First-principles data

mBEEF predicts that InRuO₄ (P2₁/c) has a net magnetic moment of 0.47 μB/atom.

PBEsol predicts that Fe3Ir8 (C2/m) has a net magnetic moment of 0.63 μB/atom.